MS2 run on Sc2MgGeO6 in R3, #146, neutral magnesium on the scandium site (MgSc) (site 1 of 2), simulation box of 40 atoms finished: net spin magnetisation per cell = 1 μ_B, maximum local spin moment = 0.128 μ_B